Calculated properties

[transition-state theory on rev-vdW-DF2//r²SCAN+rVV10] (101) face of low cristobalite (SiO2) bearing 4.9 Cl atoms per nm², etch step (*O)SiCl3 + Cl2(g) → *OCl + SiCl4(g) (Cl2 breaking the last Si-O back bond; once the site has reacted with 2 HCl), lateral cell size: 1.63 nm² (remark: r2SCAN+rVV10 missed its lab check on barriers; a lower path may exist): log₁₀ of the barrier-crossing rate (s⁻¹ per free site) from the gas phase at 25 °C and 1 Torr = -35.3, log₁₀ of the barrier-crossing rate (s⁻¹ per free site) from the gas phase at 250 °C and 1 Torr = -19.2, log₁₀ of the barrier-crossing rate (s⁻¹ per free site) from the gas phase at 600 °C and 1 Torr = -10.5, log10 k (k in s⁻¹, reaction from the adsorbed state, 25 °C) = -29.9, log10 k (k in s⁻¹, reaction from the adsorbed state, 250 °C) = -12.2, log10 k (k in s⁻¹, reaction from the adsorbed state, 600 °C) = -2.8